[r2SCAN+rVV10] Ru_3 cluster on the clean MgO(100) surface, most favorable lying-down configuration (remark: its magnetic state differs between methods): shortest Ru-Ru distance within the cluster = 2.36 Å, shortest distance to a surface O atom = 2.09 Å, net Bader charge on the cluster = -0.40 e, net Hirshfeld spin moment on the cluster = 7.6 μB, adhesion energy against the free cluster frozen in this shape (positive if bound) = 2.53 eV
[r2SCAN ΔSCF on r2SCAN+rVV10 geometries] bare NiSi(010), in the setting Pnma, whose b is the shortest axis, Cl atom (bonded to Ta, and to Ni of the surface; Cl-Ta 2.44 Å, Cl-surface Ni 2.31 Å) of intact adsorbed TaCl5, coverage 0.89 per nm² (remark: not checked against measurements; the thin slab distorts; the surface is metastable, as it has a lower form; at best metastable, as a reacted form is lower): core-level Cl 2p3/2 binding-energy shift (relative to Cl bonded to Ta in gaseous TaCl5, 2.27 Å from its heavy neighbour, after adding the adsorbate-free surface's work function) = -2.74 eV, initial-state part of the Cl 2p3/2 shift (relative to Cl bonded to Ta in gaseous TaCl5, 2.27 Å from its heavy neighbour, after adding the adsorbate-free surface's work function) = -0.47 eV, final-state (screening) part of the Cl 2p3/2 shift (relative to Cl bonded to Ta in gaseous TaCl5, 2.27 Å from its heavy neighbour, after adding the adsorbate-free surface's work function) = -2.27 eV
[ωB97M-V//ωB97X-D3(BJ)] gaseous SnF3(NH2), name: amidotrifluorotin: Sn 5s share of the extra electron's orbital in the relaxed anion = 36 %, F 2p share of the extra electron's orbital in the relaxed anion = 24 %, Sn 5p share of the extra electron's orbital in the relaxed anion = 23 %, N 2p share of the extra electron's orbital in the relaxed anion = 10 %, share of the extra electron's orbital in the relaxed anion that lies outside the free atoms' occupied shells = 5 %, root-mean-square radius of the extra electron's orbital in the relaxed anion = 1.9 Å
[HSE06 (relaxed in HSE06)] interstitial O in amorphous Ga-Zn oxide (Ga:Zn = 1:1), at a site where it rests at charge 0 as a peroxide ion, with O bonded to Zn at 2.10 Å, Ga at 2.25 Å, Ga at 2.27 Å, Zn at 2.34 Å, and O bonded to Zn at 1.98 Å, Zn at 2.06 Å, Zn at 2.06 Å (remark: a learned potential made the glass; not checked against measurements, and a related check on crystals missed; one site in one model): effective correlation energy U = -0.62 eV
[r2SCAN + a Boltzmann size-effect model] γ-titanium aluminide (space group P4/mmm, tetragonal), monocrystalline with (100) top facet, current flow along [010], zero surface specularity (remark: not checked against measurements; its bulk resistivity comes from a calculation that missed its lab check): square-wire resistivity at 295 K (5 nm wide) = 27.0 μΩ cm, square-wire resistivity at 295 K (10 nm wide) = 20.5 μΩ cm, square-wire resistivity at 295 K (20 nm wide) = 17.2 μΩ cm
[RPBE//rev-vdW-DF2] the reaction W(CH3)2* → W(CH2)(CH3)* + H* on Si-terminated tetragonal WSi2(112) (remark: the barrier may be too low, as DFT didn't follow the whole path): activation barrier from the adsorbed reactant = 0.66 eV
[r2SCAN+rVV10] unsupported 6-cation-layer (101) slab cleaved from ferroelectric o-HfO2 (Pca21), 3 adsorbed H2O per face in a 36 Å² cell, negative face given 1 H⁺ taken from the positive face, polar direction c (remark: not checked against measurements): mean cation Bader charge in cation layer 1 (counted from the polarization's positive face) = 2.65 e, mean cation Bader charge in cation layer 2 (counted from the polarization's positive face) = 2.67 e, mean cation Bader charge in cation layer 3 (counted from the polarization's positive face) = 2.66 e, mean cation Bader charge in cation layer 4 (counted from the polarization's positive face) = 2.66 e, mean cation Bader charge in cation layer 5 (counted from the polarization's positive face) = 2.67 e, mean cation Bader charge in cation layer 6 (counted from the polarization's positive face) = 2.66 e
[RPBE//rev-vdW-DF2] the reaction CH3C(CH)CH2* → CH3C(CH)CH* + H* on Mo(110) (remark: not checked against measurements): reaction energy (each species adsorbed separately) = -0.41 eV
[DFT-r2SCAN] low-density amorphous InGaZnO4 (5.24 g/cm³), O atom (bonded to 1 In, 1 Ga and 1 Zn; 3.59 Å from the defect) at interstitial H (charge -1; as a hydroxyl; nearest metals Ga at 2.5 Å, In at 2.6 Å, Zn at 2.8 Å, In at 3.0 Å and In at 3.1 Å) (remark: such values missed their lab check; a learned potential made the glass; metals trap two of the electrons, and in HSE06 such forms are almost never as stable as charge +1): quadrupole coupling C_Q of ¹⁷O = 5.03 MHz, field-gradient asymmetry η = 0.60
[optB88-vdW//rev-vdW-DF2] Si3H8* + F* reaction yielding SiH3SiH2SiH2* + HF* on the Si-terminated (021) face of TiSi2 in the C49 structure (axis convention a < c < b) (remark: the same calculation in rev-vdW-DF2 missed its lab check; an adsorbate has partly split; the surface itself rearranges; a lower path, on which other bonds change too, may exist; a much lower path may exist): activation barrier from the separately adsorbed reactants = 2.12 eV
[r2SCAN+rVV10] amorphous SiCN:H dielectric whose H atomic fraction is 39% (represented by Si36N22C28H54), reaction Si-C + H2S → Si-SH + H-C of one molecule with one Si-C bond, at one 1.89 Å bond picked for a low transition state and for a low product, with the attacked Si bonded to 1 H, 1 N and 2 C, and the leaving C to 1 H and 3 Si at angles of 90°, 110° and 146° to the bond (remark: not checked against measurements; the glass is a bond-switching model): energy of the molecule beside the bond before it reacts (relative to the free gas and the empty glass) = -0.46 eV
[PBEsol on HSE06 geometries] wurtzite AlN (space group P63mc), C on N's site next to interstitial H, charge -1, spin 1/2, about Cs symmetry (remark: this charge is never the stable one): net spin on all the Al atoms = 0.20 electrons, net spin on all the C atoms = 0.22 electrons, net spin on all the H atoms = 0.37 electrons, net spin on all the N atoms = 0.20 electrons
[r2SCAN on r2SCAN+rVV10 geometries] Ru(0001) fully covered with fcc-site H, surface Ru atom (bonded to 3 H and 9 Ru, and to Br of the adsorbate; 0.1 Å above the adsorbate-free surface's top heavy atom) beside reacted Br2 (split into 2 × Br (on Ru)), adsorbed at an areal density of 0.99/nm² (remark: other products may be lower): Bader charge of Ru (ground state) = 0.27 e, Bader charge of Ru (with the core hole, counting its charge) = -0.05 e
[ωB97M-V//ωB97X-D3(BJ)] gas-phase DI channel e⁻ + InHBr → 2e⁻ + InH⁺ + Br (remark: not checked against measurements): thermochemical threshold energy at 0 K = 10.16 eV
[ωB97X-D3(BJ)] gaseous Mg(OH)(OEt)⁻, doublet, anion of: ethoxo(hydroxo)magnesium: Hirshfeld charge on the Mg atom = 0.04 e, Hirshfeld charge on the hydroxo ligand = -0.48 e, Hirshfeld charge on the ethoxo ligand = -0.56 e, Hirshfeld spin population on the Mg atom = 0.89, Hirshfeld spin population on the hydroxo ligand = 0.06, Hirshfeld spin population on the ethoxo ligand = 0.04
[DFT-PBEsol] polar orthorhombic (Pca21) ZrO2 with Y on 3.12% of the cation sites and F on 1.56% of the anion sites, fully relaxed (zero stress), one Zr31YO63F SQS realization, single ferroelectric domain, Voigt axes 1 ∥ long lattice vector and 3 ∥ P counted from fluorite (remark: not checked against measurements): elastic constant C44 = 81 GPa, elastic constant C55 = 82 GPa, elastic constant C66 = 117 GPa
[B3LYP-D4/C-PCM] first intermediate in the aqueous cleavage of the Ge-Ge bond of GeH2(GeH3)-GeH3 (a cluster model of germanium) by F⁻ with NH4⁺, 3 further explicit waters, etchant at 1 mol/L, its parts already together, direct path with no adduct; at this point: with the bond broken and a new group on the center: Ge-Ge distance (bond to the leaving group) = 3.570 Å, Ge-F distance (new bond) = 1.891 Å, angle between the new bond and the bond to the leaving group = 160 degrees
[DFT-r2SCAN] α-germanium, nearest-neighbor Sn(Ge)–Va(Ge) pair, experimental lattice constants, q = -2 (remark: such values missed their lab check; one k-point can split like atoms by about 0.3 eV): initial-state Ge 2p binding-energy shift from the perfect crystal (mean over 2 atoms 2.8 Å from the defect's centre, the lower in value of 2 sorts there) = -0.66 eV, initial-state Ge 2p binding-energy shift from the perfect crystal (mean over 4 atoms 2.8 Å from the defect's centre, the higher in value of 2 sorts there) = -0.58 eV, initial-state Ge 2p binding-energy shift from the perfect crystal (mean over 4 atoms 4.2 Å from the defect's centre) = -0.54 eV, initial-state Ge 2p binding-energy shift from the perfect crystal (mean over 2 atoms 4.9 Å from the defect's centre, the lower in value of 2 sorts there) = -0.28 eV, initial-state Ge 2p binding-energy shift from the perfect crystal (mean over 4 atoms 4.9 Å from the defect's centre, the higher in value of 2 sorts there) = -0.22 eV
[harmonic transition-state theory on rev-vdW-DF2] RhF* + H* → Rh* + HF* on Rh(111) (remark: this method missed its lab check on barriers; the saddle is only one stage's, and another may be higher; DFT didn't follow the whole path): log10 of the forward rate constant in s⁻¹ (200 °C, per site at unit coverages) = 2.5, log10 of the forward rate constant in s⁻¹ (300 °C, per site at unit coverages) = 4.3, log10 of the forward rate constant in s⁻¹ (400 °C, per site at unit coverages) = 5.6, log10 of the backward rate constant in s⁻¹ (300 °C, per site at unit coverages) = 10.7
[ωB97X-D3(BJ)] the transition state of the gas-phase reaction Zr(N(CH3)2)4 + cyclo[OSiH2OSiH2] → Zr(OSiH2OSiH2N(CH3)2)(N(CH3)2)3, singlet path, step 2 of 2; second reactant: a molecular model of a siloxane ring of two Si; surface modeled: silica: magnitude of the imaginary frequency = 91 cm-1, total Hirshfeld charge on the first reactant's atoms = 0.20 e
[HSE06-D3(BJ)//r2SCAN+rVV10] amorphous SiO2 with 4.1 OH per nm², carrying the product of O-H* + Ru(dmpd)2 → O-Ru(dmpd)* + Hdmpd, H2 adsorbed, 1.45 nm² cell (remark: not checked against measurements; one patch of a glass that a learned potential made; the precursor's own reaction is doubtful; the slab has a lower form): molecular adsorption energy (negative if bound) = -0.58 eV
[DFT-r2SCAN] Si (silicon) (space group Fd-3m, cubic), nitrogen interstitial at the 90° Shockley partial, Burgers vector 1/6⟨112⟩, line along ⟨110⟩, glide plane (111), core structure: glide set, with the single-period reconstruction, one defect per 15.4 Å of line: distance from N to its nearest atom (in the bulk, charge 0) = 1.72 Å, Löwdin charge of N (in the bulk, charge 0) = -0.94 e, Hirshfeld moment of N (in the bulk, charge 0) = 0.04 μB, relaxation volume (in the bulk, charge 0) = 4.6 Å³
[ωB97M-V/SMD//B3LYP-D4 with no outer waters and a literature proton hydration energy] acid dissociation [CoCl3(H2O)3] ⇌ [CoCl3(OH)(H2O)2]⁻ + H⁺ in water (remark: this method missed its lab check; the method's mean absolute error on like measurements is 4.1 log units; a closed shell was kept, though an open one is lower): pKa at 25 °C = 5.7, standard Gibbs energy of reaction at 25 °C = 32.3 kJ/mol
[DFT-r2SCAN] monoclinic HfO2, space group P21/c, doped with beryllium (6.25% of cation sites) and containing 3.12% compensating oxygen vacancies, 0 GPa, Hf30Be2O62 quasirandom supercell, single configuration (remark: not checked against measurements): mean optical permittivity = 4.38
[HISS] interstitial O in amorphous In-Ga-Zn oxide (In:Ga:Zn = 5:1:6), at a site where it rests at charge 0 as a peroxide ion, with O bonded to In at 2.20 Å, In at 2.28 Å, In at 2.55 Å, and O bonded to In at 2.23 Å, In at 2.28 Å, Zn at 2.40 Å, Fermi level at the conduction band minimum, against ½O2 (remark: a learned potential made the glass; not checked against measurements, and a related check on crystals missed; a single hole may be bound too weakly; one site in one model): formation energy (charge -1) = 0.40 eV
[r2SCAN-D4//ωB97X-D3(BJ)] formation of the Si(SiCl3)Cl⁺/Cl⁻ ion pair in electron collisions with free Si(SiCl3)Cl2 molecules (remark: not checked against measurements): thermochemical threshold energy at 0 K = 8.43 eV
[rev-vdW-DF2] AlF2I(ads) on NiAl(110) with Al/Ni termination (remark: this method missed its lab check; a bond is so stretched that an adsorbate may be little more than its pieces): adsorption energy (negative if bound) = -2.08 eV, formation energy (against Al(s), HF(g), HI(g) and H2(g)) = -5.46 eV
[LAK on r2SCAN geometries] non-crystalline In-Ga oxide of metal composition In:Ga = 1:5, Ga atom (neighbours O at 1.87, 1.91, 2.00 and 2.09 Å; H at 1.59 Å; nearest metal Ga at 3.01 Å; 1.59 Å from the defect) at an O vacancy holding two H (charge 0; as two H on metals; the missing O was bonded to 1 In and 3 Ga; nearest metals Ga at 2.1 Å, Ga at 2.1 Å, In at 2.3 Å, Ga at 2.8 Å and In at 3.5 Å) (remark: such values missed their lab check; a learned potential made the glass): quadrupole coupling C_Q of ⁷¹Ga = -26.3 MHz, field-gradient asymmetry η = 0.11
[DFT-r2SCAN] interstitial C in the stack Mo(110)/amorphous Al2O3/Mo(110), with 6.2 additional O/nm², at an areal concentration of 8.9 × 10¹³ cm⁻² in the electrode's outer atomic plane at interface 1 (remark: one site in one model): length of the C atom's shortest bond, to Mo = 1.97 Å, Bader charge of the C atom = -1.47 e
[r2SCAN with HSE06 band edges] 4H-silicon carbide, Ru(i), using elemental reference phases for the atomic chemical potentials (remark: a lower state may be missing; not checked against measurements): formation energy with Fermi level in mid gap = 7.22 eV, most stable charge with Fermi level in mid gap = 2 e
[HSE06 on r2SCAN geometries] amorphous In-Ga-Zn oxide (In:Ga:Zn = 1:4:1), Ga atom (bonded to 4 O at 1.86 to 1.90 Å) (the lower in coupling of 2 such), defect-free, quenched sample 1 (remark: such values missed their lab check; a learned potential made the glass): quadrupole coupling C_Q of ⁷¹Ga = -9.7 MHz
[DD-RSH-CAM] HfZrO4 (HZO) (space group P-1, triclinic), As(Hf), alloy with an ordered atomic arrangement: distance from the As atom to its nearest neighbour, O (charge +1) = 1.79 Å, displacement of the As atom from the lattice site (charge +1) = 0.25 Å, distance from the As atom to its nearest neighbour, O (charge -1) = 1.79 Å, displacement of the As atom from the lattice site (charge -1) = 0.43 Å